First-principles data

Crystal; Symmetry; Method; Maximum e33 over all directions [C/m²]; Maximum longitudinal piezoelectric strain coefficient [pC/N]; Largest piezoelectric shear constant d [pC/N]; Absolute value of the hydrostatic piezoelectric modulus dh [pC/N]; Maximum longitudinal piezoelectric voltage coefficient g33* [mV m/N]; Highest thickness coupling coefficient k_t² [%]
Ag2NiGeS4; P1; r²SCAN and PBEsol+U; 0.37; 9.8; 19.4; 1.3; 79.2; 1.2
Cu3TaTeS3; R3m; r2SCAN; 0.17; 3.3; 5.5; 2.2; 53.5; 0.7
CaAl2Sb2O7; R32; r2SCAN; 0.08; 1.0; 5.1; 0.0; 12.2; 0.1
Zn5TeSe4; I-4m2; r2SCAN; 0.04; 0.4; 0.9; 0.0; 5.2; 0.0
Zn3CoFe8O16; P-4m2; r²SCAN+U and HSE06; 0.01; 0.1; 0.2; 0.0; 0.6; 0.0
Cu2TeS3; Cc; r2SCAN; 0.74; 19.9; 29.7; 9.9; 144; 4.9
TlZnPO4; P21; r2SCAN; 0.50; 7.1; 16.9; 2.3; 51.7; 2.0
BaCu4TiO(PO4)4; P4212; r²SCAN and HSE06; 0.00; 0.0; 0.1; 0.0; 0.0; 0.0
Al3Sn(BO3)4; R32; r²SCAN and HSE06; 0.04; 0.1; 1.3; 0.0; 0.5; 0.0
Na3BeAlSi2O8; P21212; r2SCAN; 0.02; 0.2; 1.4; 0.0; 4.0; 0.0
Ca2MoO5; C2; r2SCAN; 0.62; 11.1; 13.1; 3.7; 164; 6.1
Rb2S2; P-62m; r²SCAN+rVV10 and r²SCAN; 0.04; 3.2; 6.5; 0.0; 77.1; 0.1